[DFT (r2SCAN)] cubic Al12Co [Im-3, #204], (001) surface plane, 7.4 Å film (remark: doubtful: the k-mesh, or the interpolation on it, may be too coarse): near-Fermi-level density of states (DOS, window half-width ≈ 0.2 eV) = 0.452 states/eV per atom
[PBEsol+U] tetragonal TaNiO4 [I41md, #109], (100) surface plane, 9.8 Å film: total magnetic moment per atom = 0.2 μB per atom
[DFT (r2SCAN)] tetragonal Al2CS [I-42d, #122], Cl substitutional on S (Cl_S), 1 in 10: cell length a = 5.026 Å, lattice parameter c = 9.671 Å, ⟨dNN⟩ (dopant site, 4-fold coordination) = 2.552 Å, change in average atomic volume = 0.347 %
[HISS] Ir4Pt4Cu5Ni [P1] (remark: doubtful: it includes the strain energy of another functional's geometry): energy relative to the composition-weighted average of Ir2Pt2Cu3 and Ir2Pt2Ni3 in their C2/m forms = 60.73 meV per atom